Simulation summary

PNO2F6 (space group C2/m, no. 12) was studied in SevenNet-l3i5+D3(BJ) (machine-learned potential) (remark: doubtful: it relaxed to a cell whose proportions differ from the given one's by over 8%), where its Voigt–Reuss–Hill shear modulus equals 8.52 GPa, its Young's modulus E in the Hill approximation equals 22.44 GPa and its Poisson's ratio from the Hill-averaged bulk and shear moduli equals 0.317.
Within PET-MAD-S 1.6 (machine-learned potential), CaCuN (space group P42/mmc) is found to have a Voigt–Reuss–Hill shear modulus of 51.89 GPa, a Young's modulus E in the Hill approximation of 132.3 GPa, an elastic stiffness c11 of 250.8 GPa, an elastic stiffness c12 of 48.14 GPa, an elastic stiffness c13 of 47.22 GPa and an elastic stiffness c33 of 132.2 GPa.